Calculated properties

Q: What does PBEsol give for the (101̄0) face of Zr₃PtNi₂Zn₃ (P6̄2m) (18.0 Å film)?
A: The WF is 3.83 eV.

Task: estimate the r2SCAN result for the (0001) face of hexagonal C40 TiSi₂ (4.4 Å film).
Answer: WF 3.97 eV
Measurements on TiSi2 (Fddd) find a work function of 3.95 eV.

Q: What does SG4 give for the (100) face of Au₆Ag₂Zn₃ (C2/m) (4.6 Å film)?
A: The WF is 4.63 eV.

Q: What does r2SCAN+rVV10 give for the (010) face of VCoGe (Pnma) (7.3 Å film)?
A: The WF is 4.83 eV.

Q: What does r2SCAN give for the (101̄0) face of Ca₂Cu₃Ge (P6₃/mmc) (13.8 Å film)?
A: The WF is 2.63 eV.

Q: What does HSEsol give for a (0001)-oriented slab of Pt₃Au₂ (about 12 Å thick ({111} on the underlying cubic axes))?
A: The WF is 6.07 eV.

Q: What does HISS give for a (100)-oriented slab of RuRh₄Pt₄ (about 8 Å thick (on the ordered crystal's own axes), with Pd for the outermost Pt)?
A: The WF is 4.29 eV.

Task: estimate the r2SCAN result for an ultrathin sheet of WO₂F₂.
Answer: WF 9.39 eV

Task: estimate the BEEF-vdW result for the (100) face of Ni₇As₂Te (I4/mmm) (7.6 Å film).
Answer: WF 4.88 eV

Q: What does PBEsol give for a (001)-oriented slab of MgScNi (about 8 Å thick (on the ordered crystal's own axes))?
A: The WF is 3.68 eV.

Q: What does r2SCAN give for the (001) face of TaNb₂W₈ (C2/m) (13.7 Å film)?
A: The WF is 3.85 eV.

Q: What does r2SCAN give for the (010) surface of La2GaAl5 (Amm2) (13.2 Å film)?
A: The WF is 3.43 eV.